Computed values

Cr1 Na1 Te2 (R3̄m) | r2SCAN | maximum site-projected spin moment: 3.324 μ_B
AgCdAlTe3 (Cm) | HSE06 (remark: doubtful) | hole effective mass m_h* harmonically averaged over directions: 0.625 m_0
Co1 Fe1 Ni5 Pd4 (Cm), +3% biaxial (001) strain at constant perpendicular cell length | SevenNet-0 (machine-learned potential) | strain-induced change in total energy: 26.49 meV atom⁻¹ | mean in-plane normal stress in the tension-positive convention: 10.29 GPa
N2 S1 Ti2 (Cmc2₁), ε_[001] = -2%, uniaxial | SevenNet-l3i5 (machine-learned potential) | V/N: 18.1 Å3/atom
VMo2 (P21/m) | RPA@r2SCAN | ΔH_f: -0.10 eV atom⁻¹
Ag1 Ba1 Ga6 (P4/mmm) | SOGGA11 | V/N: 22.3 Å3/atom
Cu1 Mn1 Rb1 Te2 (I4̄m2), ε_[001] = +1.2%, uniaxial | HSE12s | maximum site-projected spin moment: 4.541 μ_B
Mo2 O8 Zr1 (C2/m) | vdW-DF-cx | calculated band gap: 2.83 eV
Al1 C1 Co1 Fe2 (P4/mmm) | r2SCAN (remark: doubtful) | Voigt–Reuss–Hill shear modulus: 79.66 GPa | Young's modulus (Voigt–Reuss–Hill average): 209.5 GPa | second-order elastic constant C11: 364.5 GPa | second-order elastic constant C12: 84.14 GPa | second-order elastic constant C13: 104.7 GPa | second-order elastic constant C33: 385.8 GPa
Ge4 S7 Sb2 (R3̄m), ε_[11̄00] = -1%, uniaxial | r2SCAN+rVV10 | strain-induced change in total energy: 0.683 meV atom⁻¹ | longitudinal stress in uniaxial tension (+) or compression (−): -0.989 GPa
Co3 Hf1 Ta2 Zn6 (Cmm2) | PET-OMat-S (machine-learned potential) | ΔH_f: -0.10 eV atom⁻¹
Na2ScSbSe4 (P2/m) | rMS-RPBEl (remark: doubtful) | m_e*: 0.34 m_0
Co1 O10 Si4 (P4/ncc) | rVV10+U+SOC | maximum site-projected spin moment: 2.343 μ_B | maximum absolute site-resolved orbital moment m_orb: 0.026 μ_B
ordered In₀.₆Al₀.₄As₀.₆Sb₀.₄ (Imm2) | mBEEF | ΔH_f: -0.33 eV atom⁻¹
VB4 (Immm) | TM | density of states N(E) averaged over approximately E_F ± 0.2 eV: 0.306 states/eV per atom
Co4 Rh3 Ru1 (Cm) | HSE06 (remark: doubtful: it includes the strain energy of another functional's geometry) | ΔH_f: -0.07 eV atom⁻¹